First-principles data

Within PET-OMat-S (machine-learned potential), Ca2IrRhN2 in Pmmm (on the lattice of Sr2IrRhN2) (remark: without LO-TO splitting) is found to have a top zone-centre optical mode of 837 1/cm.

Within WC, L12 Ni3Sn in Pm-3m (remark: without LO-TO splitting) is found to have a top zone-centre optical mode of 290 1/cm.

Within Stillinger-Weber (force field), Zn2Cd3Te5 in R3m, rhombohedral (uniaxial strain ∥ [11-20]: +3%) (remark: without LO-TO splitting) is found to have a top zone-centre optical mode of 264 1/cm.

Within MACE-MPA-0 (machine-learned potential), SnCdPb2Se4 in R3m, rhombohedral (uniaxial strain ∥ [0001]: +1.6%) (remark: without LO-TO splitting) is found to have a top zone-centre optical mode of 165 1/cm.

Within HSE06, CoFe2 in P-3m1, trigonal (remark: without LO-TO splitting) is found to have a top zone-centre optical mode of 302 1/cm.

Within GGA-PBEsol, Ti3Si4C7 in R3m, rhombohedral (remark: without LO-TO splitting) is found to have a top zone-centre optical mode of 847 1/cm.

VIrCo in P63/mmc (+0.75% biaxial strain in the (0001) plane) was studied in r²SCAN (remark: without LO-TO splitting), where its top zone-centre optical mode equals 288 1/cm.

Within GGA-PBEsol, SnInSb in P3m1, trigonal (uniaxial strain ∥ [0001]: -1.5%) (remark: without LO-TO splitting) is found to have a top zone-centre optical mode of 120 1/cm.